Simulation summary

1. barium erbium copper oxide Ba2ErCu3O6 (P4/mmm): DFT-r2SCAN bulk elastic modulus 107 GPa
2. H4NO4RbS (Pnma): DFT-r2SCAN r²SCAN energy gap without spin-orbit interaction 5.91 eV